Calculated properties

Q: What does DFT-PBEsol give for Sc$_{3}$GaAlN$_{5}$ (Imm2)?
A: The E$_{form}$ is -1.44 eV/atom.

Q: What does hybrid DFT (HSE06) give for In$_{4}$AlAsSb$_{4}$ (Imm2)?
A: The E$_{form}$ is -0.25 eV/atom.